Computed values

We ran r2SCAN meta-GGA on CaAu2Sn3 (C2/m) and found that its mean Bader charge (Ca) is 1.43 e, its mean Bader charge (Au) is -1.09 e and its mean Bader charge (Sn) is 0.25 e.
We ran r2SCAN meta-GGA on Pt$_7$Y (No. 225) and found that its reflectance (450 nm) is 51 %, its reflectance (550 nm) is 62 %, its reflectance (633 nm) is 68 % and its reflectance (650 nm) is 71 %.